First-principles data

## ordered Hf<sub>0.5</sub>Ti<sub>0.5</sub>N [#187]
SCAN results
remark: doubtful
mean Fermi velocity: 4.407 10⁵ m/s

## ZrNbN<sub>2</sub> [#187], biaxially strained by +3% in the (0001) plane
DFT (r2SCAN) results
density of states within about 0.2 eV of the Fermi level: 0.479 states/eV per atom
mean Fermi velocity: 4.024 10⁵ m/s
energy relative to the unstrained cell: 38.25 meV/atom
mean in-plane stress, positive in tension: 16.83 GPa

## Sr2Ga3Al5 [P2], -3.6% uniaxial strain along [001], other dimensions held
PBE+D3(BJ) results
density of states within about 0.2 eV of the Fermi level: 0.220 states/eV per atom

## ordered SnS<sub>0.5</sub>Se<sub>0.5</sub> [#31]
DFT (LDA) results
formation energy: -0.45 eV per atom

## 3C-SiC [F-43m]
DFT (PBE) results
formation energy: -0.27 eV per atom
measured: formation enthalpy -65.3 kJ/mol (β, cubic, 298 K)

## Ca<sub>3</sub>Ce<sub>3</sub>CdPb [#166]
DFT (PBEsol) results
density of states within about 0.2 eV of the Fermi level: 2.655 states/eV per atom
spin polarisation near the Fermi level: 53.45 %
largest spin moment on one atom: 0.819 μB

## MgMn<sub>2</sub>Te<sub>3</sub> [#164]
DFT (PBE) results
formation energy: -0.36 eV per atom

## ordered HgSe<sub>0.25</sub>Te<sub>0.75</sub> [#156]
Stillinger-Weber (force field) results
elastic constant C44: 13.72 GPa
Poisson's ratio (Hill average): 0.346
longitudinal speed of sound in a polycrystal: 2.819 km/s
transverse speed of sound in a polycrystal: 1.369 km/s
elastic Debye temperature: 143.8 K